NaTl₃In₂Br₆ (C2/m) / r2SCAN+rVV10 shifted to the HSE06 gap / refractive index at 589 nm (perpendicular to the ab plane) 2.42 / refractive index at 589 nm (along b) 2.42 / refractive index at 589 nm (along a) 2.43
BaSrSiS₄ (P2₁/m) / r2SCAN+rVV10 shifted to the HSE06 gap / refractive index at 589 nm (along b) 2.20 / refractive index at 589 nm (nearly perpendicular to the bc plane) 2.21 / refractive index at 589 nm (at 9° from c) 2.25
C₁₈H₁₈Br₂O₁₀ (P-1) / r2SCAN+rVV10 shifted to the HSE06 gap / refractive index at 589 nm (at 41° from a) 1.51 / refractive index at 589 nm (at 56° from b) 1.86 / refractive index at 589 nm (at 38° from b) 2.07
K₂PbMnCl₆ (C2/m) / r2SCAN+U+rVV10 shifted to the HSE06 gap / refractive index at 589 nm (along b) 1.85 / refractive index at 589 nm (at 3° from a) 1.85 / refractive index at 589 nm (nearly perpendicular to the ab plane) 1.88
Ba₃Ce₂ZrAs₆ (C2/m) / r2SCAN+rVV10 shifted to the HSE06 gap / refractive index at 589 nm (along b) 3.06 / refractive index at 589 nm (along a) 3.12 / refractive index at 589 nm (perpendicular to the ab plane) 3.23
RaAm(PO₄)₂ (C2/c) / r2SCAN shifted to the HSE06 gap / refractive index at 589 nm (at 6° from a) 2.03 / refractive index at 589 nm (along b) 2.28 / refractive index at 589 nm (nearly perpendicular to the ab plane) 2.59
RbNpBr₆ (C2/m) / r2SCAN+rVV10 shifted to the HSE06 gap / refractive index at 589 nm (nearly perpendicular to the ab plane) 2.32 / refractive index at 589 nm (at 4° from a) 2.42 / refractive index at 589 nm (along b) 2.43
Tl₄OF₂ (I-42m) / r2SCAN+rVV10 shifted to the HSE06 gap / refractive index at 589 nm (across c) 3.32 / refractive index at 589 nm (along c) 2.70
Y₂HgI₆ (P-31m) / r2SCAN+rVV10 shifted to the HSE06 gap / refractive index at 589 nm (across c) 2.16 / refractive index at 589 nm (along c) 2.18
Mn(SO₄)₂ (C2/m) / r2SCAN+U+rVV10 shifted to the HSE06 gap / refractive index at 589 nm (along b) 1.71 / refractive index at 589 nm (at 30° from a) 2.20 / refractive index at 589 nm (at 38° from c) 2.33
CaPb2UO6 (P21/c) / r2SCAN shifted to the HSE06 gap / refractive index at 589 nm (nearly perpendicular to the ab plane) 2.23 / refractive index at 589 nm (along b) 2.27 / refractive index at 589 nm (at 5° from a) 2.32
Ba₂LaV₃O₁₁ (P2₁/c) / r2SCAN shifted to the HSE06 gap / refractive index at 589 nm (along b) 1.96 / refractive index at 589 nm (along c) 2.01 / refractive index at 589 nm (perpendicular to the bc plane) 2.03
Li(NH3)BH4 (Pnma) / r2SCAN+rVV10 shifted to the HSE06 gap / refractive index at 589 nm (along a) 1.49 / refractive index at 589 nm (along b) 1.51 / refractive index at 589 nm (along c) 1.50
Bi₂Mo₂O₇(TeO₃)₂ (P-1) / r2SCAN shifted to the HSE06 gap / refractive index at 589 nm (at 41° from b) 2.36 / refractive index at 589 nm (at 49° from a) 2.40 / refractive index at 589 nm (at 41° from c) 2.45
RbMgAsI₆ (P312) / r2SCAN shifted to the HSE06 gap + SOC / refractive index at 589 nm (across c) 2.54 / refractive index at 589 nm (along c) 2.41
Rb₂GeAs₂Se₆ (P-3) / r2SCAN+rVV10 shifted to the HSE06 gap / refractive index at 589 nm (across c) 2.62 / refractive index at 589 nm (along c) 2.66
K2Mg3H8 (C2/m) / r2SCAN shifted to the HSE06 gap / refractive index at 589 nm (nearly perpendicular to the bc plane) 1.70 / refractive index at 589 nm (at 8° from c) 1.72 / refractive index at 589 nm (along b) 1.75
PbCoPuO₆ (P-31c) / r2SCAN+U shifted to the HSE06 gap / refractive index at 589 nm (across c) 2.90 / refractive index at 589 nm (along c) 2.80
Ba₃Sc₄O₉ (R-3) / r2SCAN shifted to the HSE06 gap / refractive index at 589 nm (across c) 2.02 / refractive index at 589 nm (along c) 2.09
OsBr₃Cl (Cc) / r2SCAN+rVV10 shifted to the HSE06 gap / refractive index at 589 nm (at 19° from c) 1.38 / refractive index at 589 nm (nearly perpendicular to the ac plane) 2.25 / refractive index at 589 nm (at 18° from a) 2.61
KCu2Br2Cl (Cmcm) / r2SCAN+rVV10 shifted to the HSE06 gap / refractive index at 589 nm (along a) 1.88 / refractive index at 589 nm (along b) 1.89 / refractive index at 589 nm (along c) 1.90
Na2AmF6 (P-1) / r2SCAN shifted to the HSE06 gap / refractive index at 589 nm (at 10° from a) 1.59 / refractive index at 589 nm (at 14° from c) 1.61 / refractive index at 589 nm (at 15° from b) 1.63
BaMg₂As₂ (I4/mmm) / r2SCAN+rVV10 shifted to the HSE06 gap / refractive index at 589 nm (across c) 3.35 / refractive index at 589 nm (along c) 3.74
Sr₃P₂F (C2/c) / r2SCAN+rVV10 shifted to the HSE06 gap / refractive index at 589 nm (at 39° from a) 2.64 / refractive index at 589 nm (along b) 2.69 / refractive index at 589 nm (at 49° from c) 2.93
RaZnOS (Cmcm) / r2SCAN shifted to the HSE06 gap / refractive index at 589 nm (along a) 2.31 / refractive index at 589 nm (along b) 2.20 / refractive index at 589 nm (along c) 2.13
Tl₂HgSiSe₄ (I-42m) / r2SCAN+rVV10 shifted to the HSE06 gap / refractive index at 589 nm (across c) 3.73 / refractive index at 589 nm (along c) 3.62
Rb₂WSe₄ (Pnma) / r2SCAN+rVV10 shifted to the HSE06 gap / refractive index at 589 nm (along a) 2.73 / refractive index at 589 nm (along b) 3.01 / refractive index at 589 nm (along c) 2.91
BaGeB₂S₆ (P1) / r2SCAN shifted to the HSE06 gap / refractive index at 589 nm (at 28° from a) 2.46 / refractive index at 589 nm (at 30° from b) 2.47 / refractive index at 589 nm (at 36° from c) 2.57
Sc₃Al₃C₂O₅ (P6₃/mmc) / r2SCAN shifted to the HSE06 gap / refractive index at 589 nm (across c) 2.65 / refractive index at 589 nm (along c) 2.50
CaSeO₃ (P2₁/c) / r2SCAN shifted to the HSE06 gap / refractive index at 589 nm (at 9° from a) 1.77 / refractive index at 589 nm (along b) 1.88 / refractive index at 589 nm (nearly perpendicular to the ab plane) 1.93
La₂SiO₄(CO₃) (P-1) / r2SCAN shifted to the HSE06 gap / refractive index at 589 nm (at 16° from c) 1.76 / refractive index at 589 nm (at 34° from b) 1.84 / refractive index at 589 nm (at 45° from a) 1.85
RbLa₂Br₆ (C2/m) / r2SCAN+rVV10 shifted to the HSE06 gap / refractive index at 589 nm (at 7° from b) 1.91 / refractive index at 589 nm (nearly perpendicular to the ab plane) 1.97 / refractive index at 589 nm (at 7° from a) 2.06